Crystal, Theory, Remark, "log10(k/s⁻¹) for crossing the permeation barrier, per pore, from the gas at 1 bar and 25 °C", "log10(k/s⁻¹) for crossing the permeation barrier, per pore, from the gas at 1 bar and 400 °C"
individual H2 molecule on an unsupported graphene monolayer containing a single-ring six-vacancy cluster with 6 O_C substitutions on its rim, transition-state theory on HSE06-D3(BJ) on r²SCAN+rVV10 geometries, "not checked against measurements; rough, by a factor of ten or more; no tunnelling", 6.9, 7.6